Simulation summary

praseodymium hafnium oxide Pr2Hf2O7 (Fd-3m)
functional: DFT (r2SCAN)
change of the mean refractive index with pressure: 0.62 10⁻³ per GPa
largest stress-optic coefficient: 5.35 per TPa
largest acousto-optic figure of merit for longitudinal sound: 0.65 10⁻¹⁵ s³/kg
largest Brillouin figure n⁷p²/ρv: 32.7 10⁻⁹ m² s/kg

tetragonal BaO2
functional: r²SCAN+rVV10
change of the mean refractive index with pressure: 4.55 10⁻³ per GPa
largest stress-optic coefficient: 11.15 per TPa
largest acousto-optic figure of merit for longitudinal sound: 12.04 10⁻¹⁵ s³/kg
largest Brillouin figure n⁷p²/ρv: 166 10⁻⁹ m² s/kg

BNa3P2 (P21/c)
functional: DFT (r2SCAN)
change of the mean refractive index with pressure: 17.75 10⁻³ per GPa
largest stress-optic coefficient: 85.61 per TPa
largest acousto-optic figure of merit for longitudinal sound: 26.74 10⁻¹⁵ s³/kg
largest Brillouin figure n⁷p²/ρv: 1317.8 10⁻⁹ m² s/kg

HgPdF6 (R-3)
functional: r²SCAN+rVV10
change of the mean refractive index with pressure: 7.96 10⁻³ per GPa
largest stress-optic coefficient: 81.98 per TPa
largest acousto-optic figure of merit for longitudinal sound: 16.23 10⁻¹⁵ s³/kg
largest Brillouin figure n⁷p²/ρv: 235 10⁻⁹ m² s/kg

Cs2CaCl4 (I4/mmm)
functional: r²SCAN+rVV10
change of the mean refractive index with pressure: 21.04 10⁻³ per GPa
largest stress-optic coefficient: 13.13 per TPa
largest acousto-optic figure of merit for longitudinal sound: 13.3 10⁻¹⁵ s³/kg
largest Brillouin figure n⁷p²/ρv: 218.3 10⁻⁹ m² s/kg

PrAlO3 (R-3c)
functional: DFT (r2SCAN)
change of the mean refractive index with pressure: 0.47 10⁻³ per GPa
largest stress-optic coefficient: 10.8 per TPa
largest acousto-optic figure of merit for longitudinal sound: 1.10 10⁻¹⁵ s³/kg
largest Brillouin figure n⁷p²/ρv: 113 10⁻⁹ m² s/kg

lead vanadium oxide PbV2O6 (P-3)
functional: DFT (r2SCAN)
change of the mean refractive index with pressure: 20.73 10⁻³ per GPa
largest stress-optic coefficient: 22.39 per TPa
largest acousto-optic figure of merit for longitudinal sound: 48.1 10⁻¹⁵ s³/kg
largest Brillouin figure n⁷p²/ρv: 2424.6 10⁻⁹ m² s/kg

ordered Cs2Te0.5S2.5 (Cm)
functional: r²SCAN+rVV10
change of the mean refractive index with pressure: 74.74 10⁻³ per GPa
largest stress-optic coefficient: 49.38 per TPa
largest acousto-optic figure of merit for longitudinal sound: 149.5 10⁻¹⁵ s³/kg
largest Brillouin figure n⁷p²/ρv: 2104.9 10⁻⁹ m² s/kg